tetragonal SnHgAs$_{2}$ (space group I$\bar{4}$2d), $\mathrm{Ge_{Sn}}$, site fraction 1/8; DFT-PBEsol; substitution energy: 0.2 eV
tetragonal Al$_{7}$MgBa$_{2}$ (space group P$\bar{4}$m2), $\mathrm{Ag_{Mg}}$, site fraction 1/4; SG4; substitution energy: -0.2 eV
cubic AlCo$_{4}$Nb (space group F$\bar{4}$3m), $\mathrm{Ge_{Al}}$, site fraction 1/4; MS0 (remark: doubtful: it includes the strain energy of another functional's geometry); substitution energy: 1.2 eV
orthorhombic AlGa$_{2}$As$_{3}$ (space group C222$_{1}$), $\mathrm{Zn_{Ga}}$ (site 1 of 2), site fraction 1/8; vdW-DF2 (remark: doubtful: it includes the strain energy of another functional's geometry); substitution energy: 0.6 eV